Simulation summary

Q: What does AM05 give for RhPt₄Cu₇ (P3̄m1, trigonal)?
A: The electronic density of states near the Fermi level (within about 0.4 eV) is 0.569 states/eV per atom.

Task: estimate the DFT (PBEsol) result for a gallium-on-cobalt substitution (next to 6 Al and 6 Co) in TiCo₂Al₂ (R3m, rhombohedral) (sublattice concentration 1/14).
Answer: electronic density of states near the Fermi level (within about 0.4 eV) 0.974 states/eV per atom, spin polarization ratio near the Fermi energy -15.81 %, total spin magnetic moment of the cell 6.213 μ_B and highest spin moment of any atom 0.647 μ_B

Task: estimate the DFT (PBEsol) result for a sodium-on-copper substitution in Pt₇Cu (Fm3̄m, cubic) (sublattice concentration 1/4).
Answer: electronic density of states near the Fermi level (within about 0.4 eV) 1.124 states/eV per atom

Task: estimate the r2SCAN+SOC result for a niobium-on-zirconium substitution in YSc₂ZrSb₂ (I4mm, tetragonal) (sublattice concentration 1/5).
Answer: electronic density of states near the Fermi level (within about 0.4 eV) 0.923 states/eV per atom

Task: estimate the DFT (r2SCAN) result for a platinum-on-nickel substitution (13-fold site) in Ni₆Ge₂Si (P6̄2m, hexagonal) (sublattice concentration 1/18).
Answer: electronic density of states near the Fermi level (within about 0.4 eV) 0.333 states/eV per atom

Q: What does r2SCAN+rVV10+SOC give for a tantalum-on-yttrium substitution in Y₂RuNi (P4/mmm, tetragonal) (sublattice concentration 1/16)?
A: The electronic density of states near the Fermi level (within about 0.4 eV) is 0.485 states/eV per atom.

Q: What does DFT (r2SCAN) give for CoPdNi₃ (Imm2, orthorhombic)?
A: The electronic density of states near the Fermi level (within about 0.4 eV) is 1.031 states/eV per atom, the spin polarization ratio near the Fermi energy is -73.38 % and the highest spin moment of any atom is 2.029 μ_B.

Task: estimate the rVV10 result for a neutral S vacancy (site 5 of 8) in TaWMo2S8 (Pm) (24-atom cell).
Answer: electronic density of states near the Fermi level (within about 0.4 eV) 0.354 states/eV per atom